Calculated properties

| Crystal | Space group | Case | Theory | Remark | Result | measured |
|---|---|---|---|---|---|---|
| RbKMgH4 | I4mm | - | PBEsol+D4 | without LO-TO splitting | maximum zone-center phonon frequency (no LO-TO splitting) 1144 cm^-1 | - |
| CdLa2VO6 | R-3 | cell parameters taken from MgLa2VO6 | r²SCAN | - | magnetic moment per atom 0.10 μB/atom | - |
| Cd3S2Se | Immm | at 1 GPa | HSE06 | - | calculated E_gap 0.70 eV | - |
| HfRhSi2 | Pmn21 | - | r²SCAN | - | N(E) within ~0.2 eV of EF 0.355 states/eV per atom | - |
| ZnAl2SnO6 | P-3m1 | +0.8% isotropic strain within the (0001) plane | rev-vdW-DF2 | without LO-TO splitting | maximum zone-center phonon frequency (no LO-TO splitting) 851 cm^-1 | - |
| CaRuCdH6 | Cm | - | RPA@r²SCAN | - | formation energy per atom -0.29 eV per atom | - |
| TiSiC2 | P3m1 | at a pressure of 6 GPa | PET-OMAD-S (machine-learned potential) | - | atomic volume 11.2 Å³ per atom | - |
| Ag2SiS3 | Cc | -3% uniaxial strain along [010] | GGA-PBEsol | - | lowest zone-centre optic mode frequency (negative when imaginary) 29.57 cm^-1 | - |
| LaFe2Si | C2/m | - | LDA | - | N(E) within ~0.4 eV of EF 0.848 states/eV per atom; spin polarization near EF -11.58 %; highest spin magnetic moment among all atomic sites 1.734 μ_B | - |
| LiNbO3-type MgTiO3 | R3c | - | evGW0@PBEsol | - | calculated E_gap 6.19 eV | MgTiO3 (R-3): band gap = 3.7 eV (298 K) |
| KRuF6 | P312 | - | SevenNet-0 (machine-learned potential) | - | atomic volume 19.7 Å³ per atom | - |
| LaCo2B2 | Fddd | - | SevenNet-l3i5 (machine-learned potential) | - | atomic volume 13.1 Å³ per atom | - |